Task: estimate the PBEsol+D3(BJ) result for NaICl2 (P63/mmc).
Answer: formation energy -1.22 eV atom⁻¹

Q: What does PET-OMAD-S (machine-learned potential) give for MgBeSi2P4 (I-4)?
A: The formation energy is -0.35 eV atom⁻¹.

Task: estimate the LDA result for NiCoO<sub>2</sub> (R-3m, rhombohedral).
Answer: formation energy -1.12 eV atom⁻¹

Q: What does PBEsol give for BaLiCuSi (R3m, rhombohedral)?
A: The formation energy is -0.30 eV atom⁻¹.

Task: estimate the MS0 result for ScTi<sub>4</sub>Cu (P4/mmm, tetragonal).
Answer: formation energy -0.02 eV atom⁻¹

Q: What does PBEsol give for VRh<sub>2</sub> (Cmcm, orthorhombic)?
A: The formation energy is -0.35 eV atom⁻¹.

Q: What does SCAN give for CaY3 (Pmm2)?
A: The formation energy is 0.10 eV atom⁻¹.

Task: estimate the TM result for Sc2PtPd (P4/mmm).
Answer: formation energy -0.97 eV atom⁻¹

Q: What does PBEsol give for B<sub>6</sub>NP<sub>5</sub> (P3m1, trigonal)?
A: The formation energy is -0.34 eV atom⁻¹.

Task: estimate the LDA result for Sn<sub>2</sub>HgO<sub>2</sub>Cl<sub>2</sub> (C2/m, monoclinic) (remark: doubtful: it includes the strain energy of another functional's geometry).
Answer: formation energy -1.19 eV atom⁻¹

Task: estimate the r2SCAN result for Ba<sub>2</sub>SnOS<sub>3</sub> (Immm, orthorhombic).
Answer: formation energy -1.86 eV atom⁻¹

Q: What does r2SCAN give for SrCuZnGa (R3m, rhombohedral)?
A: The formation energy is -0.29 eV atom⁻¹.

Task: estimate the HSE06 result for MoIr (Cmmm, orthorhombic).
Answer: formation energy -0.22 eV atom⁻¹

Task: estimate the PET-OMAD-S (machine-learned potential) result for ZrAuAg<sub>2</sub> (I-4m2, tetragonal).
Answer: formation energy -0.25 eV atom⁻¹

Task: estimate the r2SCAN+rVV10 result for ZrReSeTe3 (P3m1).
Answer: formation energy -0.51 eV atom⁻¹

Task: estimate the PBEsol result for Ba<sub>2</sub>CaPb<sub>3</sub>S<sub>6</sub> (C2/m, monoclinic).
Answer: formation energy -1.34 eV atom⁻¹

Task: estimate the r2SCAN result for ZrNb<sub>2</sub>Si<sub>2</sub>C<sub>5</sub> (R3m, rhombohedral).
Answer: formation energy -0.04 eV atom⁻¹

Task: estimate the r2SCAN result for Sr<sub>5</sub>Se<sub>2</sub>S<sub>2</sub>Te (Cm, monoclinic).
Answer: formation energy -2.32 eV atom⁻¹

Q: What does PET-MAD-S 1.6 (machine-learned potential) give for Cs2MgCdAsP (I212121)?
A: The formation energy is -0.67 eV atom⁻¹.

Task: estimate the SevenNet-l3i5 (machine-learned potential) result for Cs4OCl2 (I4/mmm).
Answer: formation energy -1.53 eV atom⁻¹

Q: What does PBEsol give for WTiSi<sub>2</sub> (P4mm, tetragonal)?
A: The formation energy is -0.44 eV atom⁻¹.

Task: estimate the OFR2 result for ScIn2 (P6/mmm).
Answer: formation energy -0.35 eV atom⁻¹

Q: What does PBEsol give for MgZn<sub>3</sub>O<sub>4</sub> (P-4m2, tetragonal)?
A: The formation energy is -1.76 eV atom⁻¹.

Task: estimate the vdW-DF3-opt1 result for Ti<sub>2</sub>NbCu<sub>3</sub> (P-6m2, hexagonal) (remark: doubtful: it includes the strain energy of another functional's geometry).
Answer: formation energy 0.14 eV atom⁻¹

Task: estimate the r2SCAN+rVV10 result for Hf<sub>4</sub>S<sub>3</sub>Se<sub>2</sub>Te<sub>3</sub> (P3m1, trigonal).
Answer: formation energy -1.23 eV atom⁻¹

Q: What does PBEsol give for BaCaSn<sub>3</sub>O<sub>8</sub> (Cm, monoclinic)?
A: The formation energy is -2.16 eV atom⁻¹.

Q: What does r2SCAN give for Zn<sub>3</sub>PbTe<sub>4</sub> (P-43m, cubic)?
A: The formation energy is -0.39 eV atom⁻¹.

Q: What does r2SCAN give for Ga<sub>3</sub>AlNAs<sub>3</sub> (Pm, monoclinic)?
A: The formation energy is -0.41 eV atom⁻¹.

Q: What does LDA give for ScBiO<sub>4</sub> (P2/c, monoclinic) (remark: doubtful: it includes the strain energy of another functional's geometry)?
A: The formation energy is -2.33 eV atom⁻¹.

Q: What does SevenNet-l3i5+D3(BJ) (machine-learned potential) give for wolframite-type ScTaO4 (P2/c)?
A: The formation energy is -3.24 eV atom⁻¹.

Q: What does LDA give for Ni2PtSe6 (R-3) (remark: doubtful: it includes the strain energy of another functional's geometry)?
A: The formation energy is -0.35 eV atom⁻¹.

Task: estimate the AM05 result for Mg2CuAlSe4 (I-42m).
Answer: formation energy -0.87 eV atom⁻¹